Compound & Symmetry & Case & Method & Remark & Result \\
\hline
amorphous In-Ga-Zn oxide (In:Ga:Zn = 2:1:2) & - & O atom (bonded to 2 In and 1 Ga at 1.90 to 2.11 Å), defect-free, quenched sample 7 & HSE06 on r2SCAN geometries & such values missed their lab check; a learned potential made the glass & quadrupole coupling C_Q of ¹⁷O 4.38 MHz \\
amorphous In-Ga-O with In:Ga = 1:2 & - & Ga atom (bonded to 6 O; to 5 O without the defect; 2.54 Å from the defect) at interstitial H (charge -1; as a hydroxyl; nearest metals In at 2.5 Å, In at 2.5 Å, Ga at 2.5 Å, Ga at 2.6 Å and In at 2.6 Å) & HSE06 on r2SCAN geometries & such values missed their lab check; a learned potential made the glass; metals trap two of the electrons, and in HSE06 such forms are almost never as stable as charge +1 & quadrupole coupling C_Q of ⁷¹Ga -10.1 MHz \\
Ru-on-Ru(10$\bar{1}$1) thermal ALD with a Ru(Cp)2 pulse followed by O$_2$ and then H$_2$ & - & doses: 10 Pa for 2 s then 100 Pa for 10 s then 100 Pa for 10 s, with 5 s purges & a mean-field microkinetic model on optB88-vdW//rev-vdW-DF2 (worse than guessing on published processes) & this model missed its lab check; the model has no sink for the precursor's carbon, so any that stays limits growth; the window has gaps & lowest temperature of the ALD window (scanned from 50 to 400 °C) 175 °C \\
F-covered AlN(0001) (3 F per 4 topmost Al) & - & surface Al atom (bonded to 3 N; 1.8 Å below the adsorbate-free surface's top heavy atom) beside intact adsorbed EtSH, coverage 1.00 per nm² & r2SCAN ΔSCF on r2SCAN+rVV10 geometries & its lab check passed, but had no case like this; the slab has an unscreened polarization field; the slab's own field lowers the top's lines by roughly 0.55 eV against the substrate's; a bond of the surface opens & core-level Al 2p3/2 binding-energy shift (relative to the substrate's own line) 0.74 eV; initial-state part of the Al 2p3/2 shift (relative to the substrate's own line) 0.63 eV \\
HfSiO4 & I41/amd & Y on Hf's site next to interstitial H, charge -1, spin 1/2, about C1 symmetry, nucleus: O with 1 Si at 1.65 Å and 2 Hf at 2.13 to 2.20 Å, 2.11 Å from the atom with the most spin & HSE06 & this charge is never the stable one; the sign means little, as η is near 1 & quadrupole coupling eQVzz/h of ¹⁷O 2.78 MHz; field-gradient asymmetry η 0.92 \\
the second transition state in the aqueous cleavage of the Si-O bond of Si(OH)2F-OSi(OH)3 (a cluster model of SiO2) by HF & - & 6 further explicit waters, etchant at 1 mol/L, associative path; at this point: H transfer & B3LYP-D4/C-PCM & - & Si-O distance (bond to the leaving group) 1.895 Å; magnitude of the imaginary frequency 460 cm-1 \\
an extra Ni atom in amorphous Al2SiO5 & - & charge +3, mean over cells' lowest sites & r2SCAN & a learned potential made the glass & Bader charge of Ni 1.48 e; net spin moment 2 μB \\
elementary step SiH$_3$Cl* → SiH$_3$* + Cl* on NiSi(111) (Ni/Si termination, CO precoverage 8.6 nm⁻²) & - & 1.16 nm² cell & r2SCAN+rVV10//rev-vdW-DF2 & the same calculation in rev-vdW-DF2 missed its lab check on clean surfaces' barriers; the surface itself rearranges; the barrier may be too high, as the path starts above the reactants' lowest state; the layer rearranges into a higher form than its reference, and a lower one may exist & activation barrier from the adsorbed reactant 2.31 eV \\
the gas-phase ion-pair formation e⁻ + ZrCl3(NiPr2) → ZrCl3⁻ + NiPr2⁺ (rearranged) + e⁻ & - & - & B2GP-PLYP-D3(BJ)//ωB97X-D3(BJ) & not checked against measurements; a ground state's spin is unsure; spin-contaminated & thermochemical threshold energy at 0 K 7.45 eV \\
V_As defect in the interface region of Al$_2$O$_3$ on In$_{0.5}$Ga$_{0.5}$As(110) & - & 9.1 Å into the In0.5Ga0.5As from interface 2, the lower (110) face of In0.5Ga0.5As against Al2O3, at a site bonded to 2 Ga + 2 In & HSE06 & one site in one model; one charge is only metastable; this method missed its lab check & transition level above valence band of In0.5Ga0.5As (+1/-1) 0.65 eV; transition level below conduction band of In0.5Ga0.5As (+1/-1) -0.13 eV; transition level above valence band of amorphous Al2O3 (+1/-1) 4.02 eV; transition level below conduction band of amorphous Al2O3 (+1/-1) 1.42 eV; transition level above valence band of In0.5Ga0.5As (-1/-2) 1.20 eV; transition level below conduction band of In0.5Ga0.5As (-1/-2) -0.68 eV \\
amorphous Ga-Zn-O with Ga:Zn = 1:5 & - & Zn atom (neighbours O at 1.75 and 1.76 Å; nearest metal Zn at 2.78 Å; 2.42 Å from the defect) at an O vacancy (charge +2; the missing O was bonded to 4 Zn; nearest metals Zn at 2.3 Å, Zn at 2.4 Å, Zn at 2.6 Å, Zn at 3.3 Å and Zn at 3.4 Å) & LAK ΔSCF on r2SCAN geometries & not checked against measurements; a learned potential made the glass; without the cell's charged background, about 0.2 eV higher per unit of positive charge & core-level Zn 2p binding-energy shift (relative to its element's mean in the defect-free film) 1.87 eV \\
Si & - & Bi–Te defect pair (BiSi–TeSi), net spin 0 μB at charge +1 and 1 μB at charge 0 & HISS & it has rearranged away from the named sites; depends on the cell's size & mass-weighted displacement ΔQ between the charge states (+1/0) 0.73 amu^½ Å; largest displacement of an atom between the charge states (+1/0) 0.05 Å \\